Simulation summary

amorphous Ga-Zn-O with Ga:Zn = 1:1, Zn atom (with a share of the trapped electrons; neighbours O at 1.99, 2.02 and 2.02 Å; nearest metal Ga at 2.62 Å; 1.97 Å from the defect) at an O vacancy with one H 2.2 Å away (charge -1; as H on metal; the missing O was bonded to 1 Ga and 3 Zn; the metals nearest to the vacant site are Ga at 1.5 Å, Zn at 1.7 Å, Zn at 1.8 Å, Zn at 2.0 Å and Ga at 3.3 Å) by r²SCAN (remark: such values missed their lab check; a learned potential made the glass; metals trap two of the electrons) -> ⁶⁷Zn quadrupole coupling constant (C_Q) 20.4 MHz, electric field gradient asymmetry parameter 0.48
hydroxylated hexagonal La₂O₃(0001) (10.0 OH nm⁻²), reaction O-H* + AlMe3 → O-AlMe2* + CH4 (first ligand exchange), slab model with a 1.20 nm² lateral cell by HSE06-D3(BJ)//r²SCAN+rVV10 (remark: r2SCAN+rVV10 missed its lab check on barriers; other bonds change too) -> activation energy of the reverse reaction starting from the adsorbed products 1.87 eV
Hf₀.₅Zr₀.₅O₂ with the monoclinic P21/c structure, N incorporated on 3.12% of anion sites, O-site vacancies (1.56%) providing charge compensation, Hf₁₆Zr₁₆O₆₁N₂ SQS supercell, one configuration, matched to the polar phase's (001) plane at -2% biaxial strain, own lowest-energy orientation by HSE06 on r²SCAN+rVV10 geometries (remark: not checked against measurements) -> E_HOMO − E_HOMO(polar Pca2_1 film), anion-aligned 0.04 eV, ΔEC relative to the polar Pca21 film (aligned at the anions) 0.19 eV
dimerized Si₀.₅Ge₀.₅(100)-(2×1) with all dimer atoms singly capped by hydrogen, etch step (*Ge)(*Si)(*SiH)GeH + H(g) → (*Si)(*SiH)GeH2 + *Ge• (H• breaking the Ge-Ge back bond), at a site with one Ge that starts bonded to H at 1.54, Si at 2.40, Si at 2.46 and Ge at 2.44 Å, whose 2.44 Å bond breaks, 1.22 nm² cell by rev-vdW-DF2//r²SCAN+rVV10 (remark: not checked against measurements; one random arrangement of the alloy) -> ΔE_rxn from isolated reactants to product -1.07 eV
reaction Mo(N(CH3)2)4* → Mo(CH3NCH2)(N(CH3)2)3* + H* on Si-terminated tetragonal MoSi2(112) precovered with 4.8 CH3 per nm², slab area 1.65 × 10⁻¹⁴ cm² per cell by optB88-vdW//rev-vdW-DF2 (remark: the same calculation in rev-vdW-DF2 missed its lab check on clean surfaces' barriers; the barrier may be too high, as the path starts above the reactants' lowest state; the clean surface was searched harder than the layer; it binds differently on the clean surface) -> transition-state destabilisation relative to the clean surface, both energies referenced to the gas (positive = less stable) 3.02 eV
Ge on Ga's site with added H near the interface of Si3N4 on the polar faces of GaN, Ga-face GaN(0001)/Si₃N₄, interface no. 1, 3.2 Å on the GaN side by r²SCAN (remark: one site in one model; the passivant doesn't stay bonded at the defect; this method missed its lab check) -> N–H separation at charge state +2 1.018 Å, harmonic wavenumber of the N-H stretching vibration for charge state +2 3422 cm^-1, anharmonic N–H stretching frequency, charge state +2 3252 cm^-1, harmonic N–D stretching frequency, charge state +2 2501 cm^-1, anharmonic N-D LVM wavenumber, q = +2 2409 cm^-1
missing oxygen atom in an amorphous InGaZnO₄ network quenched at 270 K/ps, 168-atom supercell, sample 2 by HISS + transition-state theory with r²SCAN prefactors (remark: a learned potential made the glass; not checked against measurements; corrected for the glass's own relaxation) -> trap-limited defect diffusivity at 100 °C as log10(D in cm²/s), EF at the CBM, trapping in charge state 0 -27.4, trap-limited defect diffusivity at 200 °C as log10(D in cm²/s), EF at the CBM, trapping in charge state 0 -21.5
free-standing wurtzite (P6_3mc) ZnO(0001) slab with 6 cation layers, adsorption of NH₂⁻ at the positive polar face and H⁺ at the opposite face, each at an areal density of 4 per 36 Å², 2×2 cell by r²SCAN+rVV10 (remark: not checked against measurements; rough) -> singlet-to-triplet excitation energy 2.4 eV
orthorhombic (Pca2_1) Hf₀.₅Zr₀.₅O₂(001) ferroelectric capacitor with Ti-terminated TiN(111) electrodes at zero bias, 8 cation planes thick, ordered alloy, rock-salt TiN strained to fit the film, abrupt single-domain model, polarization counted from cubic fluorite, with 1/2 O removed and 1/2 F added for each outermost cation at its top interface, polarized toward the top interface by PBEsol on r²SCAN+rVV10 geometries (remark: not checked against measurements) -> through-thickness electric field in the film (positive along P, negative against it) -0.5 MV/cm
gaseous GeHMe, name: hydrido(methyl)germanium by G0W0@ωB97X-D3(BJ)//ωB97X-D3(BJ) (remark: not checked against measurements) -> binding energy of the occupied level numbered 5 from the HOMO, degenerate sets counted once 22.4 eV
beta-silicon nitride, Oᵢ-Hf_Si, charge 0, atom: O with 1 N at 1.49 Å and 1 Hf at 2.03 Å, part of the defect by r²SCAN -> ground-state Bader charge of O -0.77 e
amorphous In-Ga-Zn-O (In:Ga:Zn = 3:1:2), In atom (bonded to 6 O; 3.20 Å from the defect) at interstitial H (charge +1; as a hydroxyl; nearest metals Zn at 2.4 Å, Zn at 2.5 Å, Zn at 2.7 Å, Zn at 2.8 Å and Ga at 3.1 Å) by LAK on r²SCAN geometries (remark: such values missed their lab check, which had only other elements; a learned potential made the glass) -> ¹¹⁵In quadrupole coupling C_Q (eQV_zz/h) -66 MHz